Simulation summary

La atom inserted into amorphous La2Si2O7, charge +3, mean over cells' lowest sites by DFT-r2SCAN (remark: this method missed its lab check; a learned potential made the glass) => distance between La and the closest atom 2.26 angstrom
a-SiOₓ with x = 1.75 and one extra La atom, charge +2, mean over cells' lowest sites by DFT-r2SCAN (remark: this method missed its lab check; the glass is a bond-switching model) => distance between La and the closest atom 2.55 angstrom